Simulation summary

1. titanium disilicide [No. 70], V_Ti–F complex: r2SCAN+rVV10 on rescaled r2SCAN geometries (remark: not checked against measurements) common logarithm of the vacancy content per matrix atom that puts half of the F in F–vacancy complexes at 100 °C -25.3, common logarithm of the vacancy content per matrix atom that puts half of the F in F–vacancy complexes at 400 °C -14.2, common logarithm of the vacancy content per matrix atom that puts half of the F in F–vacancy complexes at 800 °C -9.1
2. polar o-Hf0.5Zr0.5O2 with 6.25% of the cations replaced by Zn and 3.12% of the O sites left vacant as compensation, stress-free, one quasi-random Hf15Zr15Zn2O62 cell: DFT (r2SCAN) direction-averaged clamped-strain static permittivity 24.0, static dielectric constant for E ∥ a (long axis), clamped cell 20.6, constant-strain static dielectric constant, b-axis component 24.7, static k value along the polar c axis at fixed strain 26.5
3. InGaZnO4 in a low-density amorphous state at 5.24 g/cm³, In atom (neighbours O at 2.10, 2.12, 2.13, 2.13 and 2.20 Å; nearest metal Ga at 2.91 Å; 2.89 Å from the defect) at interstitial H (charge +1; as a hydroxyl; nearest metals In at 2.6 Å, In at 2.6 Å, In at 2.9 Å, Ga at 3.1 Å and In at 3.1 Å): r2SCAN ΔSCF (remark: not checked against measurements; a learned potential made the glass; without the cell's charged background, about 0.2 eV higher per unit of positive charge) In 3d chemical shift in binding energy, referenced to the average of all In sites in the defect-free film 0.32 eV
4. third transition state in the aqueous cleavage of the Si-O bond of SiF3-OSi(OSiH3)3 (a cluster model of SiO2) by acid hydrolysis with H3O⁺, 3 further explicit waters, etchant at 1 mol/L, associative path; at this point: H transfer: ωB97M-V/SMD//B3LYP-D4 Si–O(leaving group) Wiberg bond index 0.44, IAO atomic charge at the Si centre 2.04 e, intrinsic atomic orbital (IAO) charge of the departing oxygen -0.88 e
5. initially bare MgO(100), after adsorbing 0.7 HF per nm², reaction HF(g) → HF(surface, split or whole), 1.41 nm² cell: RPBE//r2SCAN+rVV10 (remark: not checked against measurements) coverage-averaged reaction energy, 0 → this coverage -0.66 eV
6. polar o-Hf0.5Zr0.5O2 with 3.12% of the cations replaced by Be and 1.56% of the O sites left vacant as compensation, (111) film at -2% biaxial strain, one quasi-random Zr16Hf15BeO63 cell: r2SCAN+rVV10 (remark: not checked against measurements) direction-averaged clamped-strain static permittivity 22.4, through-thickness static dielectric constant at fixed strain 23.2, average ion-clamped dielectric constant ε_∞ 4.84, static dielectric constant for E ∥ a (long axis), clamped cell 19.7, constant-strain static dielectric constant, b-axis component 23.1, static k value along the polar c axis at fixed strain 24.5
7. oxygen vacancy in amorphous indium–gallium–zinc oxide (In:Ga:Zn atomic ratio 10:1:1), 177-atom sample no. 6: HISS (remark: a learned potential made the glass; not checked against measurements; corrected for the glass's own relaxation) long-range diffusion barrier relative to the most stable site, q = +2 0.96 eV
8. 2×1-reconstructed Si(001) with rebonded SB steps, otherwise H-terminated, reaction SiH4(g) → SiH3* + H* (dissociative adsorption) at the two atoms of the upper terrace's last dimer (bare Si and bare Si), 4.73 nm² cell: RPBE//r2SCAN+rVV10 (remark: not checked against measurements) pre-reaction adsorption energy, negative when bound 0.17 eV, energy change on going from the separated reactants to the product -1.81 eV
9. NF3 adsorption complex on clean Ru(0001), coverage 0.99 per nm², intact: r2SCAN+rVV10 (remark: this method missed its lab check; at best metastable, as a reacted form is lower in r2SCAN+rVV10) binding energy to the surface (negative if bound) -0.63 eV
10. P21/c monoclinic phase of HfO2 with Ca dopants at 3.12% of cation sites and charge-neutralizing O vacancies at 1.56% of sites, stress-free, one quasi-random Hf31CaO63 cell: hybrid DFT (HSE06) direction-averaged clamped-strain static permittivity 16.8, minimum principal static dielectric constant (clamped, constant strain) 14.4, middle principal static relative permittivity at fixed strain 17.5, highest principal static relative permittivity at constant strain 18.7
11. gaseous CH2, name: methylene: r2SCAN-D4//ωB97X-D3(BJ) (remark: the singlet is spin-contaminated, so the true gap may differ much) electronic energy difference (singlet minus triplet) 0.37 eV
12. CH3CHCH⁻ formation by electron attachment to gas-phase C3H6 with loss of a neutral hydrogen atom, parent molecule: propene: r2SCAN-D4//ωB97X-D3(BJ) (remark: not checked against measurements) 0 K thermochemical threshold energy 3.96 eV